AgCu6In [P-6m2], neutral H interstitial, 24-atom cell by HSE06 hybrid DFT -> density of states within about 0.4 eV of the Fermi energy 0.188 states/eV per atom
IrGe2 [Fm-3m] by HSE06 hybrid DFT (remark: doubtful: it includes the strain energy of another functional's geometry) -> E_form -0.30 eV atom⁻¹
Ba₄Sr₂N₃H₃ [C2/m] by DFT (PBEsol) -> longitudinal sound speed in the polycrystalline material 3.600 km s⁻¹, transverse sound velocity v_t of the polycrystalline aggregate 2.082 km s⁻¹, θ_D^el 250.1 K
NiAu₄Cu₅(1 0 1) surface [P4/mmm], 11.0 Å thick film by DFT (PBEsol) -> specific surface energy 1.61 J m⁻²
Ag₂AuVS₄(1 0 0) surface [I4̄2m], 11.1 Å thick film by DFT (PBEsol) -> calculated band gap 0.45 eV
Nb₆C₅N [P3̄1m] by PET-OMat-S (machine-learned potential) -> bulk elastic modulus 284 GPa
CeAgSi₂ [Cmcm] by HSE06 hybrid DFT -> magnetic moment 0.25 μ_B/atom
LiSrZnF6 [P312], (11-20) surface, 10.3 Å film by HSE12s -> work function 10.03 eV
ScIn₂AlN₄ [I4̄] by PET-OMat-S (machine-learned potential) -> VRH shear modulus G 59.21 GPa, isotropic Young's modulus in the Voigt–Reuss–Hill (VRH) scheme 155.4 GPa, C11 185.6 GPa, C12 113.3 GPa, C13 113.5 GPa, C33 190.2 GPa
Ga₆Te₅Se, mercury on the gallium site (site 2 of 6) in a sheet, 1 of 18 replaced by r2SCAN+D3(BJ)-ATM -> total spin moment per cell 1 Bohr magnetons, largest single-site spin moment (m_max) 0.127 Bohr magnetons
In₂Al₃As₃Sb₂ [Imm2], tellurium on the antimony site (next to 4 Al), 1 of 10 replaced by DFT (PBEsol) (remark: doubtful) -> substitutional energy 0.05 eV
NiAs-type IrSn [P6₃/mmc], calcium on the tin site, 6.25% Ca substitution by r2SCAN meta-GGA -> a 3.996 Å, lattice constant c 5.667 Å, average bond length at the dopant site (6 nearest neighbors) 2.893 Å, volume change per atom 0.918 %